Calculated properties

formula, system, method, remark, result
amorphous ZnSnO3, "reaction Zn-O + H2O → Zn-OH + H-O of one molecule with one Zn-O bond, at one 1.99 Å bond picked as typical, with the attacked Zn bonded to 4 O, and the leaving O to 4 Zn at angles of 90°, 109° and 113° to the bond", r²SCAN+rVV10, "a learned potential made the glass; other bonds change too; rough, as the saddle's unstable mode wasn't resolved; the energy may include a settling of the glass", zero-point correction to the transition-state energy (relative to the free gas and the empty glass) 0.04 eV
β-Si3N4(0001) with 6.0 NH2 and 6.0 NH per nm², "reaction N-InMe2* + N2H4 → N-InMe(NHNH2)* + CH4 (co-reactant's ligand exchange; following N-H* + InMe3 → N-InMe2* + CH4; the grafted In is bonded to one N and two NH2 of the surface), 1.50 nm² cell", r²SCAN+rVV10, -, zero-point correction to the transition-state energy (relative to the separated reactants) -0.15 eV; zero-point correction to the reaction energy (from the separated reactants to the separated products) -0.07 eV
"2×1-reconstructed 3C-SiC(001) surface, otherwise fully H-terminated", "reaction H(g) + NH2* → NH* + H2(g) (abstraction by a radical) at a surface Si atom, next to an H-covered Si atom, in-plane cell area 1.52 nm²", r²SCAN+rVV10, -, zero-point correction to the transition-state energy (relative to the separated reactants) -0.04 eV; zero-point correction to the reaction energy (from the separated reactants to the separated products) -0.06 eV
HfAl2O5 in non-crystalline form, "reaction Hf-O + H2 → Hf-H + H-O of one molecule with one Hf-O bond, one typical site: 2 Å bond, attacked Hf with 7 O neighbors, leaving O with 1 Al and 2 Hf neighbors, angles to the bond 103° and 121°", r²SCAN+rVV10, a learned potential made the glass; the attacked bond doesn't fully break, zero-point correction to the transition-state energy (relative to the free gas and the empty glass) 0.15 eV; zero-point correction to the reaction energy (from the free gas and the empty glass) 0.25 eV
InGaZnO4 in non-crystalline form, "reaction Zn-O + H2 → Zn-H + H-O of one molecule with one Zn-O bond, attack on Zn in one ZnO5 unit, breaking a representative 2.06 Å bond to O with 2 Zn and 2 In neighbors at 84°, 115° and 138° to that bond", r²SCAN+rVV10, a learned potential made the glass; reducing the cations instead may be far more favourable, zero-point correction to the transition-state energy (relative to the free gas and the empty glass) 0.12 eV
"amorphous C96H54 (a-C:H, [H] = 36 at.%)", "reaction C=C + HBr → C(Br)-CH of one molecule with one C=C bond, at one 1.37 Å bond picked for a low product, with the attacked C bonded to 1 H and 2 C, and the double bond's other C to 3 C at angles of 108° and 127° to the bond", r²SCAN+rVV10, the glass is a bond-switching model; the highest of 2 saddles, zero-point correction to the transition-state energy (relative to the free gas and the empty glass) 0.09 eV
"Cl-terminated Si(100)-(2×1), one Cl per dimer atom", "etch step Cl(g) → Cl (on its neighbour Si), with none of the surface's bonds parted (the first reaction of Cl• near the C-Si back bond of (*Si)2(*SiCl)CCl; C in place of the reacting Si atom), 1.18 nm² surface cell", r²SCAN+rVV10, its electronic state is in doubt; the etchant has already bound at the start; the saddle may be that of another motion; without the halogen atom's spin-orbit coupling, zero-point correction to the transition-state energy (relative to the separated reactants) 0.00 eV
amorphous GeSe, "reaction Ge-Se + NH3 → Ge-NH2 + H-Se of one molecule with one Ge-Se bond, at one 2.43 Å bond picked for a low transition state, with the attacked Ge bonded to 2 Se and 2 Ge, and the leaving Se to 2 Ge at an angle of 94° to the bond", r²SCAN+rVV10, a learned potential made the glass; the highest of 2 saddles, zero-point correction to the transition-state energy (relative to the free gas and the empty glass) -0.06 eV
"amorphous Si2N2O with 1.7 NH2, 3.4 OH and 3.4 NH per nm²", "etch step (*NH)2(*O)Si(OH) + HCl(g) → (*NH)2SiCl(OH) + *OH (HCl breaking the Si-O back bond), at the Si that starts bonded to O at 1.62, O at 1.66, N at 1.70 and N at 1.73 Å, whose 1.66 Å bond breaks, 1.18 nm² cell", r²SCAN+rVV10, "one patch of a glass that a learned potential made; one site of one small amorphous model; the saddle covers only a later part of the step; the surface is metastable, as it has a lower form", zero-point correction to the transition-state energy (relative to the separated reactants) 0.13 eV
Na2Si2O5 in non-crystalline form, "reaction Na-O + H2 → Na-H + H-O of one molecule with one Na-O bond, at one 2.41 Å bond picked for a low transition state, with the attacked Na bonded to 4 O, and the leaving O to 1 Si and 4 Na at angles of 76°, 89°, 112° and 137° to the bond", r²SCAN+rVV10, a learned potential made the glass; other bonds change too, zero-point correction to the transition-state energy (relative to the free gas and the empty glass) 0.15 eV; zero-point correction to the reaction energy (from the free gas and the empty glass) 0.18 eV
amorphous Ga2O3, "reaction Ga-O + NH3 → Ga-NH2 + H-O of one molecule with one Ga-O bond, at one 2.01 Å bond picked as typical, with the attacked Ga bonded to 6 O, and the leaving O to 3 Ga at angles of 112° and 136° to the bond", r²SCAN+rVV10, "a learned potential made the glass; other bonds change too; rough, as the saddle's unstable mode wasn't resolved; includes a lasting rearrangement of the glass; a higher saddle may lie on the way", zero-point correction to the transition-state energy (relative to the free gas and the empty glass) 0.09 eV
"SiOCN (amorphous, 11 at% H, model formula Si40O40N18C10H14)", "reaction Si-N + CH3OH → Si-OCH3 + H-N of one molecule with one Si-N bond, one site chosen for a low TS energy: bond length 1.72 Å, Si under attack bound to 1 O and 3 N, departing N bound to 1 H and 2 Si at 116° and 116° from the bond", r²SCAN+rVV10, the glass is a bond-switching model; the attacked bond doesn't fully break, zero-point correction to the transition-state energy (relative to the free gas and the empty glass) -0.05 eV; zero-point correction to the reaction energy (from the free gas and the empty glass) 0.10 eV